crystal	space group	theory	remark	result
Dy₃Sc₂S₇	C2/m	DFT-r2SCAN	-	degree of elongation of the equilibrium particle shape 1.04; flatness of the crystal's equilibrium form 1.047; relative area of the most exposed facet family in the Wulff construction 43 %; area-averaged γ of the equilibrium crystal shape (ECS) 0.71 J m⁻²; energy of formation for a particle 5 nanometres in size -2.206 eV/atom; Wulff shape sphericity Ψ 0.90
Sc₆Sn₂O	P3̄m1	r2SCAN+rVV10	-	degree of elongation of the equilibrium particle shape 1.03; flatness of the crystal's equilibrium form 1; relative area of the most exposed facet family in the Wulff construction 27 %; area-averaged γ of the equilibrium crystal shape (ECS) 1.31 J m⁻²; energy of formation for a particle 5 nanometres in size -0.992 eV/atom; Wulff shape sphericity Ψ 0.94
umangite (Cu₃Se₂)	-	r2SCAN+rVV10	with most of the surface rearranged	degree of elongation of the equilibrium particle shape 1; flatness of the crystal's equilibrium form 1.09; relative area of the most exposed facet family in the Wulff construction 49 %; area-averaged γ of the equilibrium crystal shape (ECS) 0.628 J m⁻²; energy of formation for a particle 5 nanometres in size -0.098 eV/atom; Wulff shape sphericity Ψ 0.96
Ca₂MnWO₆	P2₁/c	r2SCAN+U	-	degree of elongation of the equilibrium particle shape 1.04; flatness of the crystal's equilibrium form 1.039; relative area of the most exposed facet family in the Wulff construction 25 %; area-averaged γ of the equilibrium crystal shape (ECS) 1.12 J m⁻²; energy of formation for a particle 5 nanometres in size -2.680 eV/atom; Wulff shape sphericity Ψ 0.94
Pr₃Mo₂N₆	I4/mmm	DFT-r2SCAN	-	degree of elongation of the equilibrium particle shape 1.13; flatness of the crystal's equilibrium form 1; area-averaged γ of the equilibrium crystal shape (ECS) 1.28 J m⁻²; energy of formation for a particle 5 nanometres in size -1.022 eV/atom; Wulff shape sphericity Ψ 0.95
InSe (indium(II) selenide)	I4/mmm	r2SCAN+rVV10	-	degree of elongation of the equilibrium particle shape 1.49; flatness of the crystal's equilibrium form 1; relative area of the most exposed facet family in the Wulff construction 38 %; area-averaged γ of the equilibrium crystal shape (ECS) 0.42 J m⁻²; energy of formation for a particle 5 nanometres in size -0.533 eV/atom; Wulff shape sphericity Ψ 0.93
Ga₈Sb₇N	F4̄3m	r2SCAN+rVV10	-	degree of elongation of the equilibrium particle shape 1; flatness of the crystal's equilibrium form 1; area-averaged γ of the equilibrium crystal shape (ECS) 0.522 J m⁻²; energy of formation for a particle 5 nanometres in size 0.035 eV/atom; Wulff shape sphericity Ψ 0.95
Ni4Sb3Te5	R3	r2SCAN+rVV10	with most of the surface rearranged	degree of elongation of the equilibrium particle shape 1; flatness of the crystal's equilibrium form 1.06; relative area of the most exposed facet family in the Wulff construction 45 %; area-averaged γ of the equilibrium crystal shape (ECS) 0.667 J m⁻²; energy of formation for a particle 5 nanometres in size -0.096 eV/atom; Wulff shape sphericity Ψ 0.94
Sc₂ZrN	Immm	DFT-r2SCAN	-	degree of elongation of the equilibrium particle shape 1.06; flatness of the crystal's equilibrium form 1.14; relative area of the most exposed facet family in the Wulff construction 31.8 %; area-averaged γ of the equilibrium crystal shape (ECS) 1.51 J m⁻²; energy of formation for a particle 5 nanometres in size -0.773 eV/atom; Wulff shape sphericity Ψ 0.91
ZrSnTe	P4/nmm	r2SCAN+rVV10	-	degree of elongation of the equilibrium particle shape 1; flatness of the crystal's equilibrium form 1.61; relative area of the most exposed facet family in the Wulff construction 41 %; area-averaged γ of the equilibrium crystal shape (ECS) 0.812 J m⁻²; energy of formation for a particle 5 nanometres in size -0.660 eV/atom; Wulff shape sphericity Ψ 0.88
KSrBi₂O₆	I4̄2m	DFT-r2SCAN	-	degree of elongation of the equilibrium particle shape 1.11; flatness of the crystal's equilibrium form 1
Sc₅Hf₃N₈	R3̄m	r2SCAN+rVV10	-	degree of elongation of the equilibrium particle shape 1; flatness of the crystal's equilibrium form 1; relative area of the most exposed facet family in the Wulff construction 100 %; area-averaged γ of the equilibrium crystal shape (ECS) 1.827 J m⁻²; energy of formation for a particle 5 nanometres in size -2.042 eV/atom; Wulff shape sphericity Ψ 0.81
CoAl6Sn2	P-62m	DFT-r2SCAN	-	degree of elongation of the equilibrium particle shape 1.19; flatness of the crystal's equilibrium form 1; relative area of the most exposed facet family in the Wulff construction 52 %; area-averaged γ of the equilibrium crystal shape (ECS) 0.723 J m⁻²; energy of formation for a particle 5 nanometres in size 0.071 eV/atom; Wulff shape sphericity Ψ 0.93
ErZr₃Ir₂	Pmc2₁	DFT-r2SCAN	-	degree of elongation of the equilibrium particle shape 1.01; flatness of the crystal's equilibrium form 1.09; relative area of the most exposed facet family in the Wulff construction 19.8 %; area-averaged γ of the equilibrium crystal shape (ECS) 1.71 J m⁻²; energy of formation for a particle 5 nanometres in size -0.524 eV/atom; Wulff shape sphericity Ψ 0.96
Ba₃GeO	Pnma	r2SCAN+rVV10	-	degree of elongation of the equilibrium particle shape 1.042; flatness of the crystal's equilibrium form 1.02; relative area of the most exposed facet family in the Wulff construction 62 %; area-averaged γ of the equilibrium crystal shape (ECS) 0.61 J m⁻²; energy of formation for a particle 5 nanometres in size -1.412 eV/atom; Wulff shape sphericity Ψ 0.92
Hf₆CN₂	P3̄1m	DFT-r2SCAN	-	degree of elongation of the equilibrium particle shape 1.02; flatness of the crystal's equilibrium form 1; relative area of the most exposed facet family in the Wulff construction 53 %; area-averaged γ of the equilibrium crystal shape (ECS) 2.017 J m⁻²; energy of formation for a particle 5 nanometres in size -0.893 eV/atom; Wulff shape sphericity Ψ 0.90
ordered Hg₀.₅Zn₀.₅SnSb₂	I4̄	r2SCAN+rVV10	-	degree of elongation of the equilibrium particle shape 1.14; flatness of the crystal's equilibrium form 1; area-averaged γ of the equilibrium crystal shape (ECS) 0.57 J m⁻²; energy of formation for a particle 5 nanometres in size 0.124 eV/atom; Wulff shape sphericity Ψ 0.97
TmAgTe₂	P3̄m1	r2SCAN+rVV10	with most of the surface rearranged	degree of elongation of the equilibrium particle shape 1; flatness of the crystal's equilibrium form 1; area-averaged γ of the equilibrium crystal shape (ECS) 0.52 J m⁻²; energy of formation for a particle 5 nanometres in size -0.929 eV/atom; Wulff shape sphericity Ψ 0.91
Sr₂ZnS₃	Pnma	r2SCAN+rVV10	-	degree of elongation of the equilibrium particle shape 1.04; flatness of the crystal's equilibrium form 1.04; relative area of the most exposed facet family in the Wulff construction 28 %; area-averaged γ of the equilibrium crystal shape (ECS) 0.71 J m⁻²; energy of formation for a particle 5 nanometres in size -1.823 eV/atom; Wulff shape sphericity Ψ 0.92
Fe₁₃Ga₃	Amm2	DFT-r2SCAN	-	degree of elongation of the equilibrium particle shape 1.018; flatness of the crystal's equilibrium form 1.02; relative area of the most exposed facet family in the Wulff construction 29 %; area-averaged γ of the equilibrium crystal shape (ECS) 2.11 J m⁻²; energy of formation for a particle 5 nanometres in size 0.118 eV/atom; Wulff shape sphericity Ψ 0.95
Ti₂Ta₃W	P1̄	DFT-r2SCAN	-	degree of elongation of the equilibrium particle shape 1.01; flatness of the crystal's equilibrium form 1.01; relative area of the most exposed facet family in the Wulff construction 10 %; area-averaged γ of the equilibrium crystal shape (ECS) 2.55 J m⁻²; energy of formation for a particle 5 nanometres in size 0.338 eV/atom; Wulff shape sphericity Ψ 0.96
HfPdCu	I4mm	DFT-r2SCAN	-	degree of elongation of the equilibrium particle shape 1.13; flatness of the crystal's equilibrium form 1; relative area of the most exposed facet family in the Wulff construction 38 %; area-averaged γ of the equilibrium crystal shape (ECS) 1.94 J m⁻²; energy of formation for a particle 5 nanometres in size -0.293 eV/atom; Wulff shape sphericity Ψ 0.93
RbCdGeAs2	P-1	r2SCAN+rVV10	-	degree of elongation of the equilibrium particle shape 1.37; flatness of the crystal's equilibrium form 1.2; relative area of the most exposed facet family in the Wulff construction 25 %; area-averaged γ of the equilibrium crystal shape (ECS) 0.47 J m⁻²; energy of formation for a particle 5 nanometres in size -0.295 eV/atom; Wulff shape sphericity Ψ 0.897
rock-salt ScN	Fm-3m	DFT-r2SCAN	-	degree of elongation of the equilibrium particle shape 1; flatness of the crystal's equilibrium form 1; relative area of the most exposed facet family in the Wulff construction 100 %; area-averaged γ of the equilibrium crystal shape (ECS) 1.36 J m⁻²; energy of formation for a particle 5 nanometres in size -2.036 eV/atom; Wulff shape sphericity Ψ 0.806